{"formula": "adsorbate-free Ir(111)", "case": "band of the bend of CH bonded to two C and Pt (mixed with the bend of CH bonded to two C and Ir; the 3rd highest in wavenumber of 4 such; 2 modes per cell) at the reacting site after the step Pt(MeCp)Me3 → Pt(MeCp)Me2* + Me*, 1.0 nm² supercell", "xc": "DFT (PBEsol)", "remark": "not checked against measurements; other bonds also changed, which the equation doesn't show; the product may have lower forms", "infrared intensity (per cell, field normal to the surface) [km/mol]": 1.2}
{"formula": "α-cristobalite SiO2(101) with 4.9 single silanols per nm²", "case": "band of the bend of OH bonded to Si (mixed with the Si-O stretch of OH bonded to Si; the higher in wavenumber of 2 such; 2 modes per cell) at the reacting site after the step Zn-O-H* + HfCl4 → Zn-O-HfCl3* + HCl (earlier: ZnMe2 binds at O-H and loses Me as CH4, then H2O replaces the grafted group's Me with OH, releasing CH4), 1.6 nm² cell", "xc": "DFT (PBEsol)", "remark": "not checked against measurements; the product may have lower forms; rough, from few k-points", "infrared intensity (per cell, summed over both in-plane directions) [km/mol]": 520}
{"formula": "otherwise H-passivated (110) surface of Si", "case": "band of the twist of BH2 bonded to two Ge (mixed with the wag of H bonded to B and Ge; one mode per cell) at the reacting site after the step B2H6(g) → BH3* + BH3(g) (at two bonded surface atoms (bare Ge and bare Ge)), 1.3 nm² supercell", "xc": "DFT (PBEsol)", "remark": "not checked against measurements; the product may have lower forms; rough, from few k-points", "infrared intensity (per cell, summed over both in-plane directions) [km/mol]": 58}
{"formula": "OH-covered monoclinic HfO2(-111) (2.3 terminal OH nm⁻², 2.3 bridging OH nm⁻²)", "case": "band of the bend of OH bonded to two Hf (the 4th highest in wavenumber of 4 such; one mode per cell) at the reacting site after the step O-H* + SiCl4 → O-SiCl3* + HCl, 1.3 nm² supercell", "xc": "rev-vdW-DF2", "remark": "not checked against measurements; the product may have lower forms", "infrared intensity (per cell, field normal to the surface) [km/mol]": 5.5}
{"formula": "adsorbate-free Mo(110)", "case": "band of the scissor of NH2 bonded to Mo and N (one mode per cell) at the reacting site after the step N2H4 → NHNH2* + H* (N2H4 dissociates at a bond to H), 1.1 nm² supercell", "xc": "rev-vdW-DF2", "remark": "not checked against measurements; the product may have lower forms", "infrared intensity (per cell, field normal to the surface) [km/mol]": 19}
{"formula": "AlN(10-10) with all Al on-top sites singly occupied by OH and all N on-top sites by H", "case": "band of the Al-O stretch of O bonded to Al and Hf (mixed with the Hf-O stretch of O bonded to Al and Hf; one mode per cell) at the reacting site after the step O-H* + HfCl4 → O-HfCl3* + HCl, 0.9 nm² supercell", "xc": "HSE06-D3(BJ)", "remark": "not checked against measurements; this method's intensities are noisy here, and weak ones by twofold or more; the product may have lower forms", "infrared intensity (per cell, field normal to the surface) [km/mol]": 190}
{"formula": "adsorbate-free Ru(0001)", "case": "band of the scissor of CH2 bonded to O and Ru (one mode per cell) at the reacting site after the step OMe* → H2C=O* + H* (earlier: OMe is adsorbed alone), 1.0 nm² supercell", "xc": "DFT (PBEsol)", "remark": "not checked against measurements; the product may have lower forms", "infrared intensity (per cell, field normal to the surface) [km/mol]": 2.3}
{"formula": "GaN(10-10) with all Ga on-top sites singly occupied by NH2 and all N on-top sites by H", "case": "band of the rock of NH2 bonded to Ga and Hf (one mode per cell) at the reacting site after the step N-H* + HfCl4 → N-HfCl3* + HCl, 1.0 nm² supercell", "xc": "DFT (PBEsol)", "remark": "not checked against measurements; the product may have lower forms; rough, from few k-points", "infrared intensity (per cell, summed over both in-plane directions) [km/mol]": 290}
{"formula": "bare W(110)", "case": "band of the antisymmetric deformation of CH3 bonded to C (4 modes per cell) at the reacting site after the step Ru(dmbd)(CO)3 → Ru(dmbd)(CO)2* + CO* (dmbd = 2,3-dimethylbutadiene), 1.1 nm² cell", "xc": "r²SCAN+rVV10", "remark": "not checked against measurements; the product may have lower forms", "infrared intensity (per cell, field normal to the surface) [km/mol]": 9.2}
{"formula": "amorphous InGaZnO4 with 6.9 OH/nm²", "case": "band of the bend of OH bonded to two Zn (the lower in wavenumber of 2 such; one mode per cell) at the reacting site after the step O-H* + SiH3(NiPr2) → O-SiH3* + HNiPr2, 1.2 nm² supercell", "xc": "rev-vdW-DF2", "remark": "not checked against measurements; one small patch, and a learned potential made the glass; the product may have lower forms; less sure, as it couples to atoms that were held", "infrared intensity (per cell, field normal to the surface) [km/mol]": 9.8}
{"formula": "surface-hydroxylated α-Al2O3(0001) with bridge-bonded OH at an areal density of 15.3 nm⁻²", "case": "band of the C-C stretch of CH3 bonded to C (one mode per cell) at the reacting site after the step O-SiMe3* + ZnEt2 → O-ZnEt* + SiMe3Et (earlier: SiMe3(NMe2) binds at O-H and loses NMe2 as HNMe2), 1.4 nm² supercell", "xc": "rev-vdW-DF2", "remark": "not checked against measurements; the product may have lower forms", "infrared intensity (per cell, field normal to the surface) [km/mol]": 0.7}
{"formula": "bare Rh(111)", "case": "band of the C-O stretch of CO bonded to Ni and Rh (2 modes per cell) at the reacting site after the step Ni(CO)4 → Ni(CO)3* + CO*, 1.0 nm² cell", "xc": "r²SCAN+rVV10", "remark": "not checked against measurements; the product may have lower forms", "infrared intensity (per cell, field normal to the surface) [km/mol]": 92}
{"formula": "Ge(100)-(2×1) with the dangling bond of each dimer atom saturated by H", "case": "band of the symmetric N-C stretch of CH3 bonded to N (one mode per cell) at the reacting site after the step Ge-H* + SiMe3(NMe2) → Ge-NMe2* + SiHMe3, 1.3 nm² supercell", "xc": "DFT (PBEsol)", "remark": "not checked against measurements; the product may have lower forms; rough, from few k-points", "infrared intensity (per cell, summed over both in-plane directions) [km/mol]": 92}
{"formula": "β-Si3N4(0001) with surface densities of 6.0 nm⁻² for NH2 and 6.0 nm⁻² for NH", "case": "band of the scissor of NH2 bonded to Si (the higher in wavenumber of 2 such; one mode per cell) at the reacting site before the step N-HfCl(NH2)2* + NH3 → N-Hf(NH2)3* + HCl (earlier: HfCl4 binds at N-H and loses Cl as HCl, then NH3 replaces the grafted group's Cl with NH2, releasing HCl (twice)), 1.5 nm² supercell", "xc": "r²SCAN+rVV10", "remark": "not checked against measurements", "infrared intensity (per cell, field normal to the surface) [km/mol]": 23}
{"formula": "4H-SiC(0001) surface with each topmost Si atom terminated by one H", "case": "band of the antisymmetric deformation of CH3 bonded to N (mixed with the umbrella of CH3 bonded to N; 12 modes per cell) at the reacting site after the step Si-H* + Hf(NMe2)4 → Si-Hf(NMe2)3* + HNMe2, 1.0 nm² supercell", "xc": "DFT (PBEsol)", "remark": "not checked against measurements; the product may have lower forms; rough, from few k-points", "infrared intensity (per cell, summed over both in-plane directions) [km/mol]": 50}